## Si0.5Ge0.5(100)-(2×1), with one Cl on each dimer atom, one impact of a neutral 50 eV Ar atom, incident at 75° from the normal, on a line that passes 1.85 Å from Cl 1.9 Å above the top and 1.08 Å from Cl 2.0 Å above the top, slab at 0 K
r2SCAN molecular dynamics results
remark: not checked against measurements; one trajectory, not a mean
θ_out of reflected Ar w.r.t. the surface normal: 75 deg
angle between the incident and final velocities of the scattered Ar: 34 deg

## reconstructed variant of F-bearing amorphous SiO2, one impact of a neutral 35 eV Ar atom, incident along the normal, aimed at a point 0.1 Å from the highest atom, which is F, on a line that passes 0.10 Å from F 0.8 Å above the top and 1.02 Å from Si 0.4 Å below the top, slab at 0 K
r2SCAN molecular dynamics results
remark: not checked against measurements; the slab is thin for this impact; one trajectory, not a mean; a learned potential made the glass
θ_out of reflected Ar w.r.t. the surface normal: 24 deg
angle between the incident and final velocities of the scattered Ar: 156 deg

## hydroxylated α-Al2O3(0001) with bridging OH at 15.3 per nm², one impact of a neutral 50 eV Ar atom, normal-incidence trajectory, lateral offset 1.44 Å from H (0.8 Å above top) and 0.95 Å from O (at top), T = 0 K
r2SCAN molecular dynamics results
remark: not checked against measurements; one trajectory, not a mean
θ_out of reflected Ar w.r.t. the surface normal: 16 deg
angle between the incident and final velocities of the scattered Ar: 164 deg